Calculated properties

With DFT (LDA), we obtain for a neutral S monovacancy (VS) (next to 1 Ni) in a sheet of nickel tantalum sulfide NiTa2S6 (27-atom cell) a density of states within about 0.4 eV of the Fermi energy of 0.301 states/eV per atom, a spin polarization near EF of 0.34 % and a maximum atom-resolved spin moment of 0.237 Bohr magnetons.
Calculations on a (111)-oriented surface of yttrium indium nitride Y6In2N (space group Fm-3m, no. 225) (16.6 Å film) with r2SCAN+D3(BJ)-ATM yield a surface energy of 1.19 J m-2.
With optB86b-vdW, we obtain for a P atom occupying a Te lattice site (PTe) (site 1 of 2) in strontium tin telluride SrSn2Te3 (space group C2/m, no. 12) (1 in 15) a theoretical largest gap near EF of 0.718 eV and a theoretical electronic gap between occupied and empty levels of 0.000 eV.
With hybrid DFT (HSE06), we obtain for Hg substituting for Zn in Ca5Zn2Al (space group Fmmm) (1 in 8) a density of states within about 0.4 eV of the Fermi energy of 0.587 states/eV per atom.
Calculations on W4MoS6Te4 (space group Cm, no. 8) with r2SCAN+D3(BJ)-ATM yield a cell volume per atom of 21.6 Å³ per atom.
Calculations on a neutral Sn monovacancy (VSn) (8-fold site) in intermetallic CsRb3Cd2Sn2 (space group Pm, no. 6) (32-atom cell, from the pure elements) with DFT (r2SCAN) (remark: doubtful) yield a defect formation enthalpy ΔHf of 1.91 eV.
With PET-OMat-S (machine-learned potential), we obtain for a Na atom occupying a vanadium lattice site (Na_{V}) in Cu3Au-type VIr3 (1 in 8) a ΔE_sub of 3.07 eV.
With hybrid DFT (HSE06), we obtain for a sheet of PtSe2 a theoretical largest gap near EF of 1.943 eV and a theoretical electronic gap between occupied and empty levels of 1.943 eV.